Crystal & Symmetry & Case & Functional & Minimum site-exchange energy of two unlike atoms [eV] \\
\hline
ZrIrSi & Pnma & elements: metals & r²SCAN & 2.56 \\
In2BiP & I-42d & - & r²SCAN+rVV10 & 1.65 \\
ScInTe2 & R-3m & elements: metals & r²SCAN+rVV10 & 1.57 \\
full-Heusler Ru2TiSi & - & elements: metals & r²SCAN+rVV10 & 1.51 \\